DFT results

Q: What does HSE06 give for CaMg₃₀CoO₃₂ (calcium magnesium cobalt oxide) in P4/mmm, tetragonal?
A: The calculated band gap is 4.64 eV.

Task: estimate the r²SCAN result for BaYZn₂Ge₂ (barium yttrium zinc germanide) in P6₃/mmc, hexagonal.
Answer: interband ε2 (3 eV) 12 and interband ε2 (5 eV) 8.5